{"compound": "V_O with added S near the a-HfO₂/a-InGa₃Zn₂O₈ interface", "system": "depth in a-InGa₃Zn₂O₈ = 0.7 Å, relative to interface 1", "method": "HSE06", "remark": "one site in one model; one charge is only metastable; the glass itself may hold the carrier; includes a wider rearrangement of the stack; this method missed its lab check", "transition level above valence band of amorphous InGa3Zn2O8 (+2/+1) [eV]": 3.15}
{"compound": "near-interface oxygen vacancy in a-Al₂O₃/a-InGa₃Zn₂O₈", "system": "depth in a-Al₂O₃ = 0.4 Å, relative to interface 2", "method": "HISS", "remark": "one site in one model; one charge is only metastable; a nearby site is lower; a lower state of another sort isn't counted; includes a wider rearrangement of the stack; a lower structure may be missing; the same calculation in HSE06 missed its lab check", "transition level above valence band of amorphous InGa3Zn2O8 (+2/0) [eV]": 4.44}